At the r2SCAN+rVV10 level, a shorted capacitor of polar (Pca21) Hf0.5Zr0.5O2 (111) between Pt(111) electrodes (6 cation planes thick, ordered alloy, fcc Pt strained to fit the film, abrupt single-domain model, polarization counted from cubic fluorite, polarized from bottom to top, with one O vacancy in the outermost layer at the bottom interface, one per 45 Å², neutral cell) (remark: not checked against measurements; an electrode reconstructed) shows a shortest vacancy–Zr distance after geometry optimization of 1.96 Å, a shortest vacancy–Pt distance after geometry optimization of 1.55 Å, a shortest vacancy–O distance after geometry optimization of 2.17 Å and a shortest vacancy–Hf distance after geometry optimization of 2.25 Å.
At the r2SCAN+rVV10 level, the short-circuited Ru(0001)/Pca2_1-Hf₀.₅Zr₀.₅O₂(111)/Ru(0001) heterostructure (6 cation planes thick, ordered alloy, hcp Ru strained to fit the film, abrupt single-domain model, polarization counted from cubic fluorite, polarized from bottom to top, with one O vacancy in the outermost layer at the top interface, one per 45 Å², neutral cell) (remark: not checked against measurements) shows a shortest vacancy–Zr distance after geometry optimization of 2.13 Å, a shortest vacancy–Ru distance after geometry optimization of 1.95 Å, a shortest vacancy–O distance after geometry optimization of 2.17 Å and a shortest vacancy–Hf distance after geometry optimization of 1.99 Å.
At the r2SCAN+rVV10 level, a shorted capacitor of polar (Pca21) Hf0.5Zr0.5O2 (001) between Ta-ended TaN(111) electrodes (8 cation planes thick, ordered alloy, rock-salt TaN strained to fit the film, abrupt single-domain model, polarization counted from cubic fluorite, polarized from bottom to top, with one O vacancy in the outermost layer at the top interface, one per 79 Å², neutral cell) (remark: not checked against measurements; an electrode reconstructed) shows a shortest vacancy–Zr distance after geometry optimization of 2.02 Å, a shortest vacancy–Ta distance after geometry optimization of 2.26 Å, a shortest vacancy–O distance after geometry optimization of 2.66 Å and a shortest vacancy–Hf distance after geometry optimization of 2.20 Å.
According to r2SCAN+rVV10, the short-circuited Ir(110)/Pca2_1-Hf₀.₅Zr₀.₅O₂(001)/Ir(110) heterostructure (8 cation planes thick, ordered alloy, fcc Ir strained to fit the film, abrupt single-domain model, polarization counted from cubic fluorite, polarized from bottom to top, with one O vacancy in the outermost layer at the top interface, one per 79 Å², neutral cell) (remark: not checked against measurements) has a shortest vacancy–Zr distance after geometry optimization of 2.12 Å, a shortest vacancy–O distance after geometry optimization of 1.95 Å, a shortest vacancy–Ir distance after geometry optimization of 2.26 Å and a shortest vacancy–Hf distance after geometry optimization of 1.71 Å.